First-principles data

Q: What does LDA give for a germanium dopant on a gallium site (Ge<sub>Ga</sub>) in GaKPo<sub>2</sub> [I4/mcm] (substitution level 1/8) (remark: doubtful: it includes the strain energy of another functional's geometry)?
A: The substitution energy is 0.73 eV.

Q: What does WC give for an arsenic dopant on an oxygen site (As<sub>O</sub>) (site 1 of 4) in NiMgP<sub>2</sub>O<sub>7</sub> [C2] (substitution level 1/21) (remark: doubtful: it includes the strain energy of another functional's geometry)?
A: The substitution energy is 6.39 eV.

Task: estimate the PBEsol result for a calcium dopant on a lanthanum site (Ca<sub>La</sub>) (next to 4 Pd and 8 Si) in PdLa<sub>2</sub>Si<sub>3</sub> [Fmmm] (substitution level 1/8).
Answer: substitution energy 0.66 eV

Task: estimate the HSE06 result for a phosphorus dopant on a nitrogen site (P<sub>N</sub>) (site 4 of 4) in W<sub>4</sub>VCN<sub>4</sub> [P3m1] (substitution level 1/16) (remark: doubtful: it includes the strain energy of another functional's geometry).
Answer: substitution energy 0.98 eV

Q: What does PET-OMat-S (machine-learned potential) give for a germanium dopant on an aluminum site (Ge<sub>Al</sub>) in Al<sub>2</sub>YLa [P4/mmm] (substitution level 1/16)?
A: The substitution energy is -0.55 eV.

Q: What does LDA give for an aluminum dopant on a silicon site (Al<sub>Si</sub>) (site 10 of 10) in Sn<sub>2</sub>Si<sub>5</sub> [P1] (substitution level 1/20)?
A: The substitution energy is 0.34 eV.

Task: estimate the MACE-MPA-0 (machine-learned potential) result for a cadmium dopant on a titanium site (Cd<sub>Ti</sub>) in MoSi2-type PdTi<sub>2</sub> (substitution level 1/18).
Answer: substitution energy 0.86 eV

Task: estimate the PET-MAD-S 1.6 (machine-learned potential) result for a cadmium dopant on an indium site (Cd<sub>In</sub>) (site 1 of 2) in SnInSb [R3m] (substitution level 1/8).
Answer: substitution energy 0.16 eV

Q: What does rev-vdW-DF2 give for Ta substituting for Zr (4-fold site) in Zr4GaC2 [Cmcm] (1 in 24) (remark: doubtful: it includes the strain energy of another functional's geometry)?
A: The substitution energy is 0.93 eV.

Task: estimate the r2SCAN+D3(BJ) result for Si substituting for P in NaHgPO4 [Cmcm] (1 in 4).
Answer: substitution energy 1.61 eV

Task: estimate the PBEsol result for Sn substituting for Al in Ga3AlBAs5 [Imm2] (1 in 5).
Answer: substitution energy 1.40 eV

Q: What does r2SCAN give for an indium dopant on an osmium site (In<sub>Os</sub>) in OsK<sub>2</sub>Cs<sub>2</sub>O<sub>4</sub> [C2/m] (substitution level 1/4) (remark: doubtful)?
A: The substitution energy is 0.70 eV.

Q: What does vdW-DF2 give for a silver dopant on a gold site (Ag<sub>Au</sub>) (site 4 of 5) in CuAu<sub>14</sub>Mg [P4/mmm] (substitution level 1/28) (remark: doubtful: it includes the strain energy of another functional's geometry)?
A: The substitution energy is -0.04 eV.

Q: What does rVV10 give for a selenium dopant on a sulfur site (Se<sub>S</sub>) (site 6 of 8) in TaZrHf<sub>2</sub>S<sub>8</sub> [Cm] (substitution level 1/16)?
A: The substitution energy is 0.61 eV.

Q: What does r2SCAN+rVV10 give for a tellurium dopant on a selenium site (Te<sub>Se</sub>) in Zr<sub>3</sub>S<sub>5</sub>Se [P1] (substitution level 1/4)?
A: The substitution energy is 0.90 eV.

Q: What does vdW-DF3-opt1 give for an indium dopant on a magnesium site (In<sub>Mg</sub>) in ordered Mg<sub>0.5</sub>Zn<sub>0.5</sub>SiP<sub>2</sub> [I-4] (substitution level 1/5) (remark: doubtful: it includes the strain energy of another functional's geometry)?
A: The substitution energy is 1.75 eV.